Calculated properties

formula  space group  case  theory  remark  result
orthorhombic Nb2V2PdIn  Cmm2  under uniaxial strain of -1.6% in the [010] direction  SevenNet-l3i5 (machine-learned potential)  doubtful: it relaxed to a cell whose proportions differ from the given one's by over 8%  average volume per atom 16.7 Å3/atom
C16H20S2  P-1  at 1 GPa  vdW-DF3-opt2  -  computed band gap 2.31 eV
trigonal Ta2SiSeTe  P3m1  -  PBEsol  -  electronic density of states near the Fermi level (within about 0.2 eV) 0.265 states/eV per atom
CoPd3Sn4  P-3m1  -  MACE-MPA-0 (machine-learned potential)  -  K_0 97 GPa